Computed values

| Compound | Space group | Case | Functional | Remark | Result |
|---|---|---|---|---|---|
| single N atom adsorbed on suspended single-layer black phosphorus | - | - | rev-vdW-DF2 | the same atoms are lower as another defect; not checked against measurements | formation energy when neutral (from N2 gas) 1.37 eV |
| the gas-phase ion-pair formation e⁻ + AlH2(nBu) → AlH2⁻ + nBu⁺ (rearranged) + e⁻ | - | - | CCSD(T)//ωB97X-D3(BJ) | not checked against measurements | thermochemical threshold energy at 0 K 9.35 eV |
| fluorine substituting for oxygen in amorphous indium gallium zinc oxide (In:Ga:Zn = 1:2:1) | - | O site, pre-defect bonds to Ga of 1.88/1.93/1.98 Å, E$_{F}$ = E$_{C}$, vs. ½F$_{2}$ and ½O$_{2}$ | HSE06 hybrid DFT | a learned potential made the glass; not checked against measurements; one site in one model | formation energy (charge +1) -0.84 eV |
| amorphous InGaZnO$_{4}$ with a low mass density of 5.24 g cm⁻³ | - | O atom (bonded to 1 In, 1 Ga and 2 Zn; 3.61 Å from the defect) at interstitial H (charge +1; as a hydroxyl; nearest metals Ga at 2.5 Å, Zn at 2.7 Å, In at 2.9 Å, Ga at 3.0 Å and In at 3.0 Å) | HSE06 on r2SCAN geometries | such values missed their lab check; a learned potential made the glass | quadrupole coupling C_Q of ¹⁷O -3.65 MHz |
| amorphous SiO$_{2}$ with an OH coverage of 4.1 nm⁻² | - | etch step (*O)2SiF2 + H2O(g) → (*O)SiF2(OH) + *OH (H2O breaking the Si-O back bond; once the site has reacted with 1 HF), reactant-state bonds at one Si centre: r(Si–F) = 1.57/1.58 Å, r(Si–O) = 1.59/1.61 Å, cell area = 1.45 nm² | transition-state theory on r2SCAN+rVV10 | this method missed its lab check on barriers; one patch of a glass that a learned potential made; one site of one small amorphous model; the surface is metastable, as it has a lower form | log10 of the rate of crossing the barrier in s⁻¹ (from the gas at 1 Torr, per free site, 250 °C) -2.8; log10 of the rate of crossing the barrier in s⁻¹ (from the gas at 1 Torr, per free site, 600 °C) -0.9; log10 of the rate constant of crossing the barrier in s⁻¹ (from the adsorbed state, 25 °C) -6.7; log10 of the rate constant of crossing the barrier in s⁻¹ (from the adsorbed state, 250 °C) 1.3; log10 of the rate constant of crossing the barrier in s⁻¹ (from the adsorbed state, 600 °C) 5.6 |
| amorphous Al$_{2}$O$_{3}$ with 7.2 OH/nm² | - | reaction O-[C3H9Si]* + Mo(NtBu)2(NMe2)2 → O-Mo(NtBu)2(NMe2)* + [C3H9Si]NMe2 (Mo(NtBu)2(NMe2)2 = bis(tert-butylimido)bis(dimethylamido)molybdenum) at a full inhibitor layer of (dimethylamino)trimethylsilane (bound by SiMe3(NMe2) + H* → SiC3H9* + C2H7N; 2.7 per nm²), in-plane cell area 1.11 nm², pressure of the gas 10 Pa | transition-state theory on rev-vdW-DF2//r2SCAN+rVV10 | not checked against measurements; one patch of a glass that a learned potential made; the slab has a lower form; with estimated vibrations | log10 of the reverse rate constant in s⁻¹ (250 °C) 4.8; log10 of the reaction probability per collision (250 °C) -25.6 |
| W5Si3 | I4/mcm | interstitial Si | RPBE + defect scattering theory | not checked against measurements; spin-orbit coupling would change it; another form has nearly the same energy | residual resistivity in the dilute limit (averaged over directions) 92.3 μΩ cm per at.% |
| C interstitial near SiO$_{2}$ on polar-face 4H-SiC | - | 6.1 Å into the 4H-SiC from interface 2, the C face, (000-1), of 4H-SiC against SiO2, bonded to 1 C + 2 Si at charge +2, bonded to 4 Si at charge -2 | HSE06 hybrid DFT | one site in one model; the defect moves or rebonds away from this site | net spin moment (charge state -2) 0.00 μB; length of the C atom's shortest bond, to Si (charge state -2) 1.801 Å; intrinsic atomic orbital (IAO) charge of the C atom (charge state -2) -1.07 e |
| reaction CaI(g) + e⁻ → Ca⁺(g) + I⁻(g) + e⁻ | - | - | r2SCAN-D4//ωB97X-D3(BJ) | not checked against measurements | thermochemical threshold energy at 0 K 6.01 eV |
| P21/c Hf$_{0.5}$Zr$_{0.5}$O$_{2}$ co-doped with 3.12% La and 3.12% Y on the cation sublattice, charge-compensated by vacancies on 1.56% of O sites | - | no applied stress, one SQS realization with cell contents Hf$_{15}$Zr$_{15}$LaYO$_{63}$ | r2SCAN+rVV10 | - | monoclinic angle 98.9 degrees; volume per cation site 35.09 Å³ |
| CH$_{3}$N(ads) → CH$_{2}$N(ads) + H(ads) on Si-terminated NiSi$_{2}$(111) | - | - | rev-vdW-DF2 | this method missed its lab check | activation barrier from the adsorbed reactant 0.57 eV |
| HBr-adsorbed a-HfO$_{2}$ (10.0 HBr/nm², initially bare surface) | - | reaction HBr(g) → HBr(surface, split or whole), surface unit cell of 1.20 nm² | rev-vdW-DF2//r2SCAN+rVV10 | not checked against measurements; a rebuilt layer, which a real surface needn't reach; one patch of a glass that a learned potential made | mean reaction energy (from zero up to this coverage) -1.00 eV; mean reaction energy (from 7.5 per nm² up to this coverage) -0.48 eV |
| reaction CH$_{2}$C(O)O* + O* → CHC(O)O* + OH* on the Ru(10$\bar{1}$1) surface | - | - | rev-vdW-DF2 | this method missed its lab check | activation barrier from the separately adsorbed reactants 1.62 eV |
| CHOH/β-Mo$_{2}$N(001) (mixed Mo/N termination) | - | - | r2SCAN+rVV10//rev-vdW-DF2 | the same calculation in rev-vdW-DF2 missed its lab check; the program warned about an electronic state; some starts fell apart, so it may be short-lived | formation energy (against CH4(g), H2O(g) and H2(g)) 1.09 eV |
| gaseous TaH2Cl3 | - | name: trichlorodihydridotantalum | binary-encounter-Bethe (BEB) theory on Hartree-Fock orbitals with an ωB97M-V threshold | not checked against measurements; Hartree-Fock's electronic state may differ from DFT's | total electron-impact ionization cross section at 12 eV 0.163 Å²; total electron-impact ionization cross section at 15 eV 1.21 Å²; total electron-impact ionization cross section at 20 eV 4.79 Å²; total electron-impact ionization cross section at 30 eV 9.39 Å²; total electron-impact ionization cross section at 50 eV 12.9 Å²; total electron-impact ionization cross section at 70 eV 13.6 Å² |
| gas-phase ion-pair formation e⁻ + SnMe3(O2CH) → SnMe3⁺ + O2CH⁻ + e⁻ | - | - | PBE0-D3(BJ)//ωB97X-D3(BJ) | not checked against measurements | thermochemical threshold energy at 0 K 7.03 eV |
| amorphous In-Ga-Zn oxide (In:Ga:Zn = 4:1:1) | - | O atom (neighbours In at 2.13 Å (which has 5 O), In at 2.22 Å (5 O), In at 2.29 Å (5 O), In at 2.32 Å (5 O); 2.49 Å from the defect) at an O vacancy (charge +1; the missing O was bonded to 2 In and 1 Ga; nearest metals In at 1.9 Å, In at 2.0 Å, Ga at 2.8 Å, In at 3.2 Å and In at 4.0 Å) | r2SCAN meta-GGA | not checked against measurements; a learned potential made the glass; it may ionize in a larger cell; this form is never the stable one in HSE06 | isotropic ¹⁷O hyperfine coupling -64.6 MHz; principal ¹⁷O hyperfine value (smallest in size) -58.0 MHz; principal ¹⁷O hyperfine value (middle in size) -58.2 MHz; principal ¹⁷O hyperfine value (largest in size) -77.4 MHz |
| P42/nmc Hf$_{0.5}$Zr$_{0.5}$O$_{2}$ containing 6.25 cation% Al, 3.12 cation% Ce and compensating vacancies on 1.56% of O sites | - | no applied stress, one SQS realization with cell contents Zr$_{15}$Hf$_{14}$Al$_{2}$CeO$_{63}$ | r2SCAN meta-GGA | the same calculation in r2SCAN+rVV10 missed its lab check; the tetragonal cell is distorted, and is tetragonal only on average | energy relative to the polar Pca21 phase -18.6 meV per formula unit |
| P42/nmc tetragonal Hf$_{0.5}$Zr$_{0.5}$O$_{2}$, Be on 3.12% of cation sites, compensating O vacancies on 1.56% of O sites | - | on a (111) polar-phase template at 0% epitaxial strain, in its own energetically favored orientation, one Zr$_{16}$Hf$_{15}$BeO$_{63}$ quasirandom configuration | r2SCAN+rVV10 | the tetragonal cell is distorted, and is tetragonal only on average | volume per cation site 33.23 Å³; mean in-plane stress (positive if tensile) -0.1 GPa |
| ZrCp(NMe2)3 adsorbed on amorphous Si3N4 with 4.3 NH2 and 4.3 NH per nm² | - | adsorbed without dissociation, 0.86/nm² | HSE06-D3//r2SCAN+rVV10 | not checked against measurements; partly dissociated, with a bond stretched by over 18%; one small patch, and a learned potential made the glass; the surface is metastable, as it has a lower form; a bond of the surface opens | adsorption energy (negative if bound) -1.63 eV |
| the Σ5 (001) twist grain boundary in rock-salt TiN | - | - | DFT (PBEsol) | not checked against measurements; the cut leaves faces that lie above the crystal's plain ones | work of separation 1.48 J/m² |
| Sb(CF$_{3}$)⁻ + CF$_{3}$ dissociation channel of gas-phase Sb(CF$_{3}$)$_{2}$⁻ | - | - | ωB97M-V//ωB97X-D3(BJ) | not checked against measurements | dissociation energy at 0 K 2.85 eV |
| the reaction Ir(CF3C(O)CC(CF3)O)* → Ir* + CF3C(O)CC(CF3)O* on Ir(211) | - | - | RPBE//rev-vdW-DF2 | the barrier may be too low, as DFT didn't follow the whole path | activation barrier from the adsorbed reactant 1.11 eV |
| tantalum | No. 229 | under uniaxial strain perpendicular to (100), in-plane lattice parameters fixed | r2SCAN meta-GGA | - | strain energy (at 1.2% tensile strain) 2.1 meV/atom; strain energy (at 3% tensile strain) 12.8 meV/atom; strain energy (at 6% tensile strain) 49.1 meV/atom; strain energy (at 9% tensile strain) 104.1 meV/atom; strain energy (at 12% tensile strain) 173.6 meV/atom; strain energy (at 15% tensile strain) 255.0 meV/atom |